Simulation summary

formula & symmetry & case & theory & result \\
\hline
Ru3Hf2Zr & P4/mmm, tetragonal & in the ZrTi2Ru3 lattice & r2SCAN meta-GGA & resistivity times mean free path, ρλ (along c) 16.82 10⁻¹⁶ Ω m² \\
LiAu3 & P4/mmm, tetragonal & in the Au3Zn lattice & DFT (PBEsol) & resistivity times mean free path, ρλ (along c) 9.642 10⁻¹⁶ Ω m² \\
Zn2Ti3Si & P4/mmm, tetragonal & - & DFT (PBEsol) & resistivity times mean free path, ρλ (along c) 30.39 10⁻¹⁶ Ω m² \\
Zn3Cu2Y & P6/mmm, hexagonal & - & r2SCAN meta-GGA & resistivity times mean free path, ρλ (along c) 9.043 10⁻¹⁶ Ω m² \\
NiZnLa2Sb2 & P-6m2, hexagonal & - & r2SCAN meta-GGA & resistivity times mean free path, ρλ (along c) 188.4 10⁻¹⁶ Ω m² \\
Ag2CaGe2 & I4/mmm, tetragonal & in the CaNi2Ge2 lattice & DFT (PBEsol) & resistivity times mean free path, ρλ (along c) 10.86 10⁻¹⁶ Ω m² \\
BaScSb & P4/nmm & - & DFT (PBEsol) & resistivity times mean free path, ρλ (along c) 31.37 10⁻¹⁶ Ω m²; Poisson's ratio (Hill average) 0.290; longitudinal speed of sound in a polycrystal 2.793 km/s; transverse speed of sound in a polycrystal 1.518 km/s; elastic Debye temperature 159.2 K \\
SrRhGe3 & I4mm & - & r2SCAN meta-GGA & resistivity times mean free path, ρλ (along c) 14.74 10⁻¹⁶ Ω m² \\